Within HSEsol, rhombohedral scandium orthoaluminate (ScAlO$_{3}$) [R$\bar{3}$] (R3 ordering, 64% unlike pairs) is found to have a theoretical electronic band gap of 6.18 eV.
Within PBE+D3(BJ), monoclinic CsBiO$_{2}$ [C2/c] is found to have a theoretical electronic band gap of 2.34 eV.
monoclinic Cd$_{2}$ZnS$_{2}$Se [Cm] was studied in HSE06@PBE, where its theoretical electronic band gap equals 2.01 eV.
trigonal ordered AlTe$_{0.5}$Se$_{0.25}$S$_{0.25}$ [P3m1] (under an applied pressure of 2 GPa) was studied in HSE06@PBE, where its theoretical electronic band gap equals 1.31 eV.